DFT results

At the SG4 level, ordered Nb0.5Ta0.5B in Pmc21 shows a density of states within about 0.2 eV of the Fermi level of 0.206 states/eV per atom.